First-principles data

Task: estimate the r2SCAN result for the In_Al defect in Al1 Lu1 O3 in #74 (1/8 substitution) (remark: doubtful).
Answer: substitution energy 5.4 eV